Computed values

Formula  Symmetry  System  Method  Remark  Result
amorphous indium gallium zinc oxide (In:Ga:Zn = 5:1:6 in atomic ratio) with interstitial fluorine  -  site where it relaxes to a fluoride ion in charge state -1, F coordinated to two Zn atoms at 1.95 and 1.97 Å, E_F at the CBM, relative to ½F₂  hybrid DFT (HSE06)  a learned potential made the glass; not checked against measurements; one site in one model; includes a lasting rearrangement of the glass  formation energy (charge -1) -2.84 eV
TiN(111), with a full layer of O in the places of the next N  -  recoil ejection of N from the surface, N bonded to 6 Ti atoms of the slab and 2.18 Å lower than the highest atom, initial velocity along the outward normal, 0.93 nm² supercell, T = 0 K  r²SCAN molecular dynamics  not checked against measurements  outward kinetic energy left to the N once it has escaped (estimated after a recoil of 18.31 eV) 1.51 eV
rutile GeO2  P42/mnm  Ga on Ge's site next to Si on Ge's site, in its lowest form at each charge  hybrid DFT (HSE06)  the supercell may bias an open shell's anisotropy; not checked against measurements  change in formation energy at a hydrostatic volume change of -1.5% (charge +1, Fermi level at the valence band top) 15 meV; change in formation energy at a hydrostatic volume change of +1.5% (charge +1, Fermi level at the valence band top) -22 meV; change in formation energy at +2% biaxial strain in the (001) plane (charge +1, Fermi level at the valence band top) -75 meV; change in formation energy at -1% strain under uniaxial stress along [100] (charge +1, Fermi level at the valence band top) -2 meV; change in formation energy at +1% strain under uniaxial stress along [100] (charge +1, Fermi level at the valence band top) -14 meV
orthorhombic HfO₂ (hafnium oxide)  #29  Mg_Hf–Ta_Hf pair, charge -2, spin 1/2, about C1 symmetry, nucleus: Hf with 7 O at 2.05 to 2.25 Å, 3.56 Å from the atom with the most spin  hybrid DFT (HSE06)  hardly checked against measurements for such a metal; the electron may be partly the host's own; the isotropic part lacks core polarization  isotropic ¹⁷⁷Hf hyperfine coupling a 8.50 MHz; axial ¹⁷⁷Hf hyperfine coupling b (A∥ = a + 2b) -0.26 MHz
pristine Ru(0001)  -  band of the bend of CH bonded to two C and Ru (mixed with the C-C stretch of CH bonded to two C and Ru; the highest in wavenumber of 7 such; one mode per cell) at the reacting site after the step C5H5* → C5H4* + H* (earlier: Cp is adsorbed alone), A_cell = 1.0 nm²  r²SCAN+rVV10  such values missed their lab check in r2SCAN+rVV10; the product may have lower forms  harmonic wavenumber 1327 cm-1; harmonic wavenumber with D in place of H 1203 cm-1
reaction Al(CH3)2Cl* → Al(CH3)2* + Cl* on Al-terminated γ-TiAl(110) precovered with 8.8 CH3 per nm²  -  lateral cell area: 1.37 nm²  RPBE//rev-vdW-DF2  the surface itself rearranges; the layer rearranges into a lower form than its reference; an adsorbed state may be short-lived; the layer has a lower arrangement that the search missed; the barrier may be too high, as the path starts above the reactants' lowest state; the saddle has no imaginary mode on a rigid slab; counts from the reactant's rearranged layer; the top may be too high, as its layer is in a higher form than the reactant's; the search may have missed a lower arrangement of the layer; may include a further rebuilding of the surface; the layer is metastable; the reactant is unbound in this method, so this means little  activation barrier from the adsorbed reactant 1.48 eV
HfZrO4  Pc  La on Zr's site next to W on Hf's site, polar orthorhombic phase, Hf and Zr in alternate (001) planes, charge 0, spin 1/2, about C1 symmetry, nucleus: W with 7 O at 1.85 to 2.28 Å, part of the defect and with the most spin  hybrid DFT (HSE06)  transition-metal guests' couplings missed their lab check; much of the isotropic part may be the PAW potential's error; the PAW potential made test molecules' isotropic parts too large; the orbital term is left out, and may be large; the isotropic part lacks core polarization; in a test radical the isotropic part was over 25% off the all-electron value  isotropic ¹⁸³W hyperfine coupling a -179 MHz
CH₃C(CH)N* dissociating to CH₂C(CH)N* + H* on Al/Cu-terminated θ-CuAl₂(101)  -  -  RPBE//rev-vdW-DF2  not checked against measurements; the surface itself rearranges  reaction energy (each species adsorbed separately) 0.55 eV
non-crystalline La₂Si₂O₇  -  reaction La-O + H2S → La-SH + H-O of one molecule with one La-O bond, one typical site: 2.43 Å bond, attacked La with 6 O neighbors, leaving O with 1 Si and 2 La neighbors, angles to the bond 116° and 136°  transition-state theory on r²SCAN+rVV10  not checked against measurements; a learned potential made the glass; other bonds change too; rough, as the saddle's unstable mode wasn't resolved; the attacked bond doesn't fully break; a higher saddle may lie on the way; no tunnelling or back reaction  log10 of the prefactor in s⁻¹ (including the zero-point term, 25 °C) 13.0; log10 of the prefactor in s⁻¹ (including the zero-point term, 400 °C) 12.8; log10 of the prefactor in s⁻¹ (including the zero-point term, 900 °C) 12.7
thermal ALD MoSi₂ from MoOCl₄ + SiH₃CH₃ (in that order) on Mo/Si-terminated tetragonal MoSi₂(110)  -  doses: 10 Pa for 2 s then 100 Pa for 10 s, with 5 s purges  a mean-field microkinetic model on optB88-vdW//rev-vdW-DF2 (worse than guessing on published processes)  this model missed its lab check; some by-products' volatility is assumed; no growth of MoSi2, with solid SiO2 favoured; that may be false, as this functional puts deposition too far uphill  net Mo growth per cycle (200 °C) 0.00 atoms/nm²; net Si growth per cycle (200 °C) 0.00 atoms/nm²; net Mo growth per cycle (300 °C) 0.00 atoms/nm²; net Si growth per cycle (300 °C) 0.012 atoms/nm²
amorphous Ga-Zn oxide (Ga:Zn = 2:1)  -  O atom (bonded to 3 Ga and 1 Zn; 3.11 Å from the defect) at an O vacancy holding two H (charge +2; as one H on metal and a hydroxyl; the missing O was bonded to 2 Ga and 1 Zn; nearest metals Ga at 1.7 Å, Zn at 2.0 Å, Ga at 2.5 Å, Zn at 2.9 Å and Ga at 3.1 Å)  HSE06 on r²SCAN geometries  such values missed their lab check; a learned potential made the glass; includes a lasting rearrangement of the glass  quadrupole coupling C_Q of ¹⁷O -1.80 MHz
tin-doped HfO₂, monoclinic P21/c polymorph, 6.25% cation-site doping  -  polar-phase (001) in-plane lattice, ε_∥ = 0%, this phase in its lowest-energy epitaxial orientation, single quasirandom Hf₃₀Sn₂O₆₄ supercell  DFT (r2SCAN)  not checked against measurements  mean static permittivity (at fixed strain) 17.6; static permittivity normal to the film (at fixed strain, with its long axis along the film's normal and its twofold axis in the film's plane) 14.9; mean optical permittivity 4.57; lowest principal static permittivity (at fixed strain) 14.5; middle principal static permittivity (at fixed strain) 19.0; highest principal static permittivity (at fixed strain) 19.4
amorphous In-Ga-Zn-O (In:Ga:Zn = 1:3:6)  -  Zn atom (bonded to 4 O; 3.84 Å from the defect) at an O vacancy (charge +2; the missing O was bonded to 1 Ga and 2 Zn; nearest metals Zn at 2.3 Å, Zn at 2.4 Å, Zn at 2.9 Å, Ga at 3.0 Å and Ga at 3.1 Å)  HSE06 on r²SCAN geometries  such values missed their lab check; a learned potential made the glass; includes a lasting rearrangement of the glass  quadrupole coupling C_Q of ⁶⁷Zn 30.6 MHz
single Ta adatom on free-standing monolayer h-BN with one B monovacancy under 2% biaxial tensile strain  -  -  rev-vdW-DF2 on r²SCAN+rVV10 geometries  not checked against measurements; assumes that the spin changes freely; leaving the opening costs more  barrier to pass through the sheet from where it lands 0.56 eV
orthorhombic CaAu₂  #74  -  r²SCAN with spin–orbit coupling + Boltzmann transport  the same calculation in r2SCAN missed its lab check  phonon-limited resistivity at 373 K (along a) 12.9 μΩ cm; phonon-limited resistivity at 373 K (along b) 23.9 μΩ cm; phonon-limited resistivity at 373 K (along c) 16.4 μΩ cm; phonon-limited resistivity at 373 K (averaged over directions) 16.6 μΩ cm
out-diffusion of O at the ε-TaN(10-11) surface terminated by N  -  θ_O = 4.8 nm⁻² (4 atoms/cell), least-bound atom, IS: lowest minimum at depth 2.15–4.3 Å, FS: lowest subsurface minimum at depth ≤ 2.15 Å, rest of the adlayer still adsorbed  rev-vdW-DF2  not checked against measurements; the saddle leads to a state with a displaced host atom  overall barrier (without zero-point energy) 3.14 eV; zero-point correction to the barrier -0.04 eV; rate prefactor (300 °C) 9.3e+12 s⁻¹
wurtzite AlN with Li on 2.08% of the cation sites and Si on 4.17% of the cation sites  -  stress-free, one quasi-random Al45Si2LiN48 cell, lowest unconstrained path found for polarization reversal in 48 formula units  r²SCAN+rVV10  -  volume per cation site (at the transition state) 21.05 Å³; c/a ratio (at the transition state) 1.615; calculated band gap (at the transition state) 3.91 eV
wurtzite aluminum nitride  -  point defect Co_Al, spin-polarized, total moment 4 μB at charge state 0 and 3 μB at charge state -1  hybrid DFT (HSE06)  such values missed their lab check  emission width at 0 K (electron capture at charge 0) 0.56 eV; emission width at 0 K (hole capture at charge -1) 0.56 eV
sinoite (disilicon dinitride oxide)  -  Al_Si–O_N pair, charge +1, spin 1/2, about C1 symmetry, nucleus: Si with 1 O at 1.61 Å and 3 N at 1.70 to 1.78 Å, 1.78 Å from the atom with the most spin  DD-PBE0 on HSE06 geometries  the isotropic part lacks core polarization  isotropic ²⁹Si hyperfine coupling a 25.9 MHz; axial ²⁹Si hyperfine coupling b (A∥ = a + 2b) 0.29 MHz
rhombohedral barium titanate  #160  point defect Mo_Ba  DFT (r2SCAN)  this charge state isn't settled  distance from the Mo atom to its nearest neighbour, O (charge +4) 1.65 Å; displacement of the Mo atom from the lattice site (charge +4) 1.16 Å; distance from the Mo atom to its nearest neighbour, O (charge +3) 1.64 Å; displacement of the Mo atom from the lattice site (charge +3) 1.08 Å; distance from the Mo atom to its nearest neighbour, O (charge +2) 1.99 Å; displacement of the Mo atom from the lattice site (charge +2) 1.07 Å
aqueous speciation reaction [TeO(OH)₂(H₂O)] + H₂O₂ = [Te(HO₂)(OH)₃] + H₂O  -  ligand, in any protonation state: peroxide  LC-ωPBE-D3(BJ)/SMD//B3LYP-D4 with no outer waters  not checked against measurements, and ωB97M-V/SMD's mean absolute error on binding constants is 9.3 log units  log10 of the equilibrium constant at 25 °C -0.3
fluorine atom adsorbed on the (110) surface of molybdenum  -  10.7 F/nm² adlayer (6 per cell), weakest-bound atom in its most stable position, in the presence of the other adatoms  rev-vdW-DF2  -  vibrational frequency of F in the fixed host (lowest of three modes) 165 cm⁻¹; vibrational frequency of F in the fixed host (middle of three modes) 254 cm⁻¹; vibrational frequency of F in the fixed host (highest of three modes) 399 cm⁻¹
initially bare α-Al2O3(1-102), after adsorbing 6.6 HBr per nm²  -  removal of one surface atom as H2O(g), 1.22 nm² cell  rev-vdW-DF2//r²SCAN+rVV10  not checked against measurements; a rebuilt layer, which a real surface needn't reach; an upper bound  removal energy (at the easiest site found, with any ligands taken from the surface) 2.40 eV
amorphous SiBCN containing 8 atomic percent hydrogen (modeled as Si₂₈B₂₄N₅₄C₈H₁₀)  -  one NO molecule  transition-state theory on rev-vdW-DF2 on r²SCAN+rVV10 geometries  not checked against measurements; the glass is a bond-switching model; the search can miss sites where the gas takes an electron or reacts; may hold only below about 10^4 Pa; for the intact gas, which may also react with the glass; may be too low, as a cell with no path isn't counted; uncertain by an order of magnitude or more; a real film may be far more permeable; in some cells what the saddle joins is unconfirmed, or the barrier is only a lower bound for its path, or the top is approximate, as no saddle converged  log10 of the permeability in mol/(m s Pa) (dilute gas, 25 °C, median over 4 cells) -30.0